HfZrO4 [P-1], Si-for-O substitution (SiO), ordered alloy, Wyckoff position 2i with 1 Hf, 2 Zr and 1 O neighbors at an average distance of 2.20 Å by HSE06 => closest silicon–oxygen distance, charge state 0 1.76 Å, displacement of Si from the lattice site in charge state 0 1.30 Å, closest silicon–zirconium distance, charge state -2 2.41 Å, displacement of Si from the lattice site in charge state -2 1.08 Å